Zr4C3N in Pm-3m
functional: PET-OMAD-S (machine-learned potential)
heat of formation: -1.25 eV atom⁻¹

CdHgSe2 in R3m
functional: PBE
volume per atom: 30.2 Å^3/atom

In₂CO in P3m1
functional: SevenNet-l3i5 (machine-learned potential)
Hill shear modulus: 37.04 GPa
Young's modulus (Voigt–Reuss–Hill average): 98.28 GPa
elastic modulus C11: 172.7 GPa
elastic modulus C12: 87.30 GPa
elastic modulus C13: 73.84 GPa
elastic modulus C33: 92.67 GPa

LiSrGaP₂ in I4̄m2, under uniaxial strain of -2% in the [110] direction
functional: SevenNet-l3i5 (machine-learned potential)
remark: without LO-TO splitting
highest phonon wavenumber at q = 0 (without LO–TO splitting): 431 cm^-1

CoNiSi₂ in Pmm2
functional: PBE
heat of formation: -0.46 eV atom⁻¹

ordered Zr₀.₇₅Ti₀.₂₅Mn₂ in P3m1
functional: PBE
computed band gap on the k-point mesh, which may exceed the true gap (0 if below 0.1 eV): 0.00 eV

layered α-LiAlO₂, ε_biax = +2.4% in the (0001) plane
functional: PBEsol
static k value: 12.9

MgCd₂Te₃ in P3m1
functional: PET-OMat-S (machine-learned potential)
Hill shear modulus: 12.37 GPa
Young's modulus (Voigt–Reuss–Hill average): 33.23 GPa
elastic modulus C11: 55.76 GPa
elastic modulus C12: 27.43 GPa
elastic modulus C13: 23.37 GPa
elastic modulus C33: 57.37 GPa